Simulation summary

amorphous InGaZnO_x (In/Ga/Zn molar ratio 1/1/4), Zn atom (bonded to 5 O; 2.41 Å from the defect) at interstitial H (charge +1; as a hydroxyl; nearest metals Zn at 2.4 Å, Zn at 2.4 Å, Zn at 2.4 Å, Zn at 2.6 Å and In at 2.7 Å); LAK on r2SCAN geometries (remark: such values missed their lab check; a learned potential made the glass; includes a lasting rearrangement of the glass); ⁶⁷Zn quadrupolar coupling constant C_Q 14.5 MHz
amorphous indium-zinc oxide (1:3 In:Zn), Zn atom (bonded to 4 O; to 5 O without the defect; 2.01 Å from the defect) at an O vacancy with one H 2.4 Å away (charge -1; as H on metal; the missing O was bonded to 1 In and 3 Zn; the metals nearest to the vacant site are In at 1.7 Å, Zn at 1.8 Å, Zn at 2.0 Å, Zn at 2.3 Å and In at 3.3 Å); DFT (r2SCAN) (remark: such values missed their lab check; a learned potential made the glass; it may ionize in a larger cell; metals trap two of the electrons, and in HSE06 such forms are almost never as stable as charge +1); ⁶⁷Zn quadrupolar coupling constant C_Q -18.1 MHz; ηQ 0.69
amorphous gallium-zinc oxide (2:1 Ga:Zn), Zn atom (bonded to 4 O; 3.13 Å from the defect) at interstitial H (charge +1; as a hydroxyl; nearest metals Ga at 2.4 Å, Ga at 2.4 Å, Ga at 2.6 Å, Ga at 2.9 Å and Ga at 2.9 Å); HSE06 on r2SCAN geometries (remark: such values missed their lab check; a learned potential made the glass; includes a lasting rearrangement of the glass); ⁶⁷Zn quadrupolar coupling constant C_Q -37.3 MHz
amorphous InGaZnO_x (In/Ga/Zn molar ratio 2/1/3), Zn atom (bonded to 4 O; 3.06 Å from the defect) at an O vacancy holding one H (charge -1; as H on metal; the missing O was bonded to 2 In and 2 Zn; nearest metals In at 1.4 Å, In at 2.3 Å, Zn at 2.4 Å, Zn at 3.1 Å and Zn at 3.1 Å); LAK on r2SCAN geometries (remark: such values missed their lab check; a learned potential made the glass; it may ionize in a larger cell; metals trap two of the electrons, and in HSE06 such forms are almost never as stable as charge +1); ⁶⁷Zn quadrupolar coupling constant C_Q 13.1 MHz